DFT results

1. monoclinic C5H4O3 [No. 14], under an applied pressure of 4 GPa: HSE06+D3 (remark: doubtful) mean electron mass 2.22 m_e
2. SrIn [Cmcm]: GGA-PBEsol bulk modulus 29 GPa
3. tetragonal Ni3AlS4 [No. 121]: MACE-MPA-0 (machine-learned potential) shear modulus (Hill average) 20.77 GPa, Young's modulus (Hill average) 57.64 GPa, elastic constant C11 98.93 GPa, elastic constant C12 78.95 GPa, elastic constant C13 77.99 GPa, elastic constant C33 102.3 GPa
4. rhombohedral SbAl4PAs4 [No. 160]: r²SCAN energy of formation -0.39 eV/atom